Calculated properties

crystal & space group & theory & remark & result \\
\hline
Cu$_3$BrI$_2$ & Imm2, No. 44 & DFT-PBEsol & - & directionally averaged hole effective mass (harmonic mean) 0.424 mₑ; G$_H$ 15.28 GPa; E$_{Hill}$ 41.60 GPa; Poisson's ratio (Voigt–Reuss–Hill average) 0.361; longitudinal acoustic velocity (polycrystalline average) 3.461 km s⁻¹ \\
C$_{10}$H$_{24}$P$_2$O$_4$ & C2/m, No. 12 & HLE16 & doubtful & directionally averaged hole effective mass (harmonic mean) 3.258 mₑ \\
C$_2$H$_3$P & Cmc2$_1$, No. 36 & r2SCAN+D3(BJ) & - & directionally averaged hole effective mass (harmonic mean) 2.257 mₑ \\
BaPb$_2$P$_2$O$_8$ & R3m, No. 160 & DFT-PBEsol & - & directionally averaged hole effective mass (harmonic mean) 2.178 mₑ \\